hexagonal La₂O₃, defect pair of H in an interstitial position and an Al-for-La substitution, q = -1 by r²SCAN => Bader charge of O (mean over 2 atoms 3.4 Å from the defect's centre) -1.53 e, Bader charge of O (one atom 3.6 Å from the defect's centre) -1.41 e, Bader charge of O (one atom 3.7 Å from the defect's centre) -1.41 e, Bader charge of O (one atom 4.0 Å from the defect's centre) -1.36 e, Bader charge of O (mean over 2 atoms 4.1 Å from the defect's centre) -1.36 e, Bader charge of La (one atom 4.4 Å from the defect's centre) 2.08 e
(101) surface of α-cristobalite SiO₂ with a single-silanol density of 4.9 nm⁻², surface O atom (bonded to Si, and to Ge of the adsorbate; 0.1 Å above the adsorbate-free surface's top heavy atom) beside the adsorbed product of the step O-Ge(OMe)3* + Sb(SiMe3)3 → O-Ge(OMe)2(Sb(SiMe3)2)* + SiMe3(OMe) (earlier: Ge(OMe)4 binds at O-H and loses OMe as MeOH), adsorption density 0.61 nm⁻² by r2SCAN on r2SCAN+rVV10 geometries (remark: the product may have lower forms) => Bader charge of O (ground state) -1.46 e
a-InGaZnO₄ with OH coverage of 6.9 nm⁻², surface O atom (bonded to Ga, and to Si of the adsorbate; 0.9 Å below the adsorbate-free surface's top heavy atom) beside the adsorbed product of the step O-Si(OEt)3* + H2O → O-Si(OH)(OEt)2* + EtOH (earlier: Si(OEt)4 binds at O-H and loses OEt as EtOH), adsorption density 0.86 nm⁻² by r2SCAN on r2SCAN+rVV10 geometries (remark: one small patch, and a learned potential made the glass; the surface is metastable, as it has a lower form; the product may have lower forms) => Bader charge of O (ground state) -1.49 e, Bader charge of O (with the core hole, counting its charge) -0.85 e
monoclinic ZrO₂ (P2₁/c, No. 14), defect pair of a Ga-for-Zr substitution and an Al-for-Zr substitution, q = 0 by r²SCAN => Bader charge of O (one atom 0.6 Å from the defect's centre) -0.79 e, Bader charge of O (one atom 1.1 Å from the defect's centre) -0.77 e, Bader charge of O (one atom 2.5 Å from the defect's centre, the lower in value of 2 sorts there) -1.43 e, Bader charge of O (one atom 2.5 Å from the defect's centre, the higher in value of 2 sorts there) -1.30 e, Bader charge of O (mean over 2 atoms 3.0 Å from the defect's centre, the lower in value of 2 sorts there) -1.40 e, Bader charge of O (one atom 3.0 Å from the defect's centre, the higher in value of 2 sorts there) -1.30 e
hydroxylated anatase TiO₂(001) at a terminal OH coverage of 4.7 nm⁻², O atom (in C8H19O3Ti; bonded to H and Ti, and to Ti of the surface; donating an H bond to O) of the adsorbed product of the step O-Ti(OtBu)3* + H2O → O-Ti(OH)(OtBu)2* + tBuOH (earlier: Ti(OtBu)4 binds at O-H and loses OtBu as tBuOH), adsorption density 0.78 nm⁻² by r2SCAN on r2SCAN+rVV10 geometries (remark: the real surface's full reconstruction is left out; the product may have lower forms) => Bader charge of O (ground state) -1.31 e, Bader charge of O (with the core hole, counting its charge) -0.87 e, adsorbate's gain of Bader electrons with the core hole (which overstates the charge transfer) 0.25
beta-Ga₂O₃, defect pair of an In-for-Ga substitution and a Ge-for-Ga substitution, q = +1, 4-fold and 6-fold coordinated Ga sites, host Ga–O bond lengths 1.84–1.87 Å and 1.94–2.07 Å, respectively by r²SCAN => Bader charge of O (one atom 0.9 Å from the defect's centre) -1.30 e, Bader charge of O (mean over 2 atoms 2.3 Å from the defect's centre) -1.29 e, Bader charge of O (one atom 2.4 Å from the defect's centre) -1.30 e, Bader charge of Ga (one atom 2.8 Å from the defect's centre, the lower in value of 2 sorts there) 1.92 e, Bader charge of Ga (one atom 2.8 Å from the defect's centre, the higher in value of 2 sorts there) 2.00 e, Bader charge of O (one atom 2.9 Å from the defect's centre) -1.29 e
bare α-Al2O3(0001), surface O atom (bonded to 3 Al, and to Ti of the adsorbate; level with the adsorbate-free surface's top heavy atom; O-Al 1.83 to 2.09 Å, O-adsorbate Ti 1.98 Å; one of 2 alike) beside intact adsorbed TiI4, coverage 0.73 per nm² by r2SCAN on r2SCAN+rVV10 geometries (remark: partly dissociated, with a bond stretched by over 18%; at best metastable, as a reacted form is lower) => Bader charge of O (ground state) -1.52 e, Bader charge of O (with the core hole, counting its charge) -0.94 e, range of the initial-state O 1s shifts over the like atoms (highest less lowest) 0.16 eV
monoclinic HfO₂ (P2₁/c, No. 14), defect pair of an O vacancy and a Sc-for-Hf substitution, net charge +1, at the O lattice position having 3 Hf atoms 2.04 to 2.14 Å away by r²SCAN => Bader charge of O (one atom 2.0 Å from the defect's centre) -1.31 e, Bader charge of O (one atom 2.1 Å from the defect's centre) -1.30 e, Bader charge of O (one atom 2.3 Å from the defect's centre) -1.35 e, Bader charge of O (one atom 2.4 Å from the defect's centre) -1.35 e, Bader charge of Hf (one atom 2.8 Å from the defect's centre) 2.61 e, Bader charge of O (one atom 2.9 Å from the defect's centre) -1.31 e
ordered Hf₀.₅Zr₀.₅O₂ (Pc, No. 7), defect pair of an Y-for-Zr substitution and a Sc-for-Hf substitution, defect with net charge 0 in the polar orthorhombic polymorph, (001) planes occupied alternately by hafnium and zirconium by r²SCAN => Bader charge of O (one atom 3.0 Å from the defect's centre) -1.34 e, Bader charge of O (one atom 3.4 Å from the defect's centre) -1.33 e, Bader charge of O (one atom 3.7 Å from the defect's centre) -1.33 e, Bader charge of O (one atom 3.8 Å from the defect's centre) -1.35 e, Bader charge of O (one atom 3.9 Å from the defect's centre) -1.32 e, Bader charge of O (mean over 2 atoms 4.0 Å from the defect's centre) -1.34 e
wurtzite ZnO (P63mc), Al on Zn's site next to Cu on Zn's site, charge 0, atom: O with 1 Al at 1.75 Å and 2 Zn at 1.96 to 1.97 Å, 1.7 Å from the defect by r²SCAN => Bader charge of O (ground state) -1.45 e, change in the Bader charge of O (from the perfect crystal) -0.18 e
ZrC (Fm3̄m, No. 225), O in an interstitial position, most stable configuration, O on the site of a displaced C atom, 6 Zr and 1 C neighboring O, host C left off lattice positions by r²SCAN => Bader charge of O -1.45 e, Bader volume of O 12.4 Å³
β-Si₃N₄(0001) surface with 6.0 OH and 6.0 NH groups per nm², surface O atom (bonded to Si; accepting 3 H bonds from N; level with the adsorbate-free surface's top heavy atom) beside reacted Ta(NMe2)5 (turned into C10H31N5Ta (with H from the slab, with no bond to the surface)), adsorption density 0.67 nm⁻² by r2SCAN on r2SCAN+rVV10 geometries (remark: the surface is metastable, as it has a lower form; other products may be lower) => Bader charge of O (ground state) -1.53 e, Bader charge of O (with the core hole, counting its charge) -0.88 e